formula & space group & case & method & result \\
\hline
rhombohedral sodium manganese chloride Na2Mn3Cl8 & R-3m & ↑↑↓ spin order & optPBE-vdW & largest on-site spin moment 4.445 μ_B; energy relative to the ferromagnetically initialized state -10.67 meV per Mn atom \\
cubic Li-Dy compound Li3Dy & Fm-3m & - & LDA & largest on-site spin moment 4.570 μ_B \\
tetragonal silver cobalt tin sulfide Ag2CoSnS4 & I-4 & - & HSE & largest on-site spin moment 2.575 μ_B \\
VWMoSe6 & P3m1 & - & PBEsol+SOC & largest on-site spin moment 0.825 μ_B; maximum on-site orbital magnetic moment (absolute value) 0.006 μ_B \\
trigonal Eu2H3Cl & P-3m1 & (0001) plane strained biaxially by +2.4% & PBEsol+SOC & largest on-site spin moment 6.589 μ_B; maximum on-site orbital magnetic moment (absolute value) 0.113 μ_B \\
orthorhombic Ga2CrTeO8 & Cmmm & (001) plane strained biaxially by +2.4%, remaining dimensions unchanged & HSE & largest on-site spin moment 2.152 μ_B \\
monoclinic C4H12CuN2O4 & P2_1/c & pressurized to 0.5 GPa & optB86b-vdW+U & largest on-site spin moment 0.678 μ_B \\
beta-O & R-3m & - & rVV10 & largest on-site spin moment 0.644 μ_B \\
CrMn2Cl6 & C2/m & - & OFR2 & largest on-site spin moment 4.482 μ_B \\
trigonal NaFeO6I & P312 & pressurized to 5 GPa & PBEsol+U & largest on-site spin moment 3.496 μ_B \\
monoclinic strontium vanadium oxide SrVO3 & P2_1/m & - & HSE & largest on-site spin moment 0.993 μ_B \\
orthorhombic Gd-Cu-Ga compound Gd3Cu3Ga8 & Immm & - & PBE+U & largest on-site spin moment 6.960 μ_B \\